Calculated properties

[DFT-r2SCAN] BaPdZnGe2 [I-4m2]: nearest neighbours (Pd–Ge) = 2.59 Å, nearest neighbours (Zn–Ge) = 2.59 Å, nearest neighbours (Ba–Ge) = 3.43 Å
[DFT-r2SCAN] ScGa2Sn [P4/mmm]: nearest neighbours (Ga–Sn) = 3.00 Å, nearest neighbours (Sc–Ga) = 3.00 Å
[DFT-r2SCAN] Ca2Ag3AuGa4 [P-4m2]: nearest neighbours (Ag–Ga) = 2.53 Å, nearest neighbours (Au–Ga) = 2.60 Å, nearest neighbours (Ca–Ag) = 3.29 Å
[DFT-r2SCAN] Ti8FeAu3 [P4/mmm]: nearest neighbours (Ti–Fe) = 2.57 Å, nearest neighbours (Ti–Ti) = 2.81 Å, nearest neighbours (Ti–Au) = 2.84 Å
[DFT-r2SCAN] Sc2Cr4Si5 [Ibam]: nearest neighbours (Si–Si) = 2.36 Å, nearest neighbours (Cr–Si) = 2.39 Å, nearest neighbours (Cr–Cr) = 2.47 Å, nearest neighbours (Sc–Si) = 2.62 Å
[DFT-r2SCAN] YCrGa5 [P4/mmm]: nearest neighbours (Cr–Ga) = 2.55 Å, nearest neighbours (Ga–Ga) = 2.75 Å, nearest neighbours (Y–Ga) = 3.01 Å
[DFT-r2SCAN] V12MoAu3 [Pmmm]: nearest neighbours (V–V) = 2.37 Å, nearest neighbours (V–Mo) = 2.65 Å, nearest neighbours (V–Au) = 2.71 Å
[DFT-r2SCAN] RhZn3 [I4/mmm]: nearest neighbours (Rh–Zn) = 2.59 Å, nearest neighbours (Zn–Zn) = 2.59 Å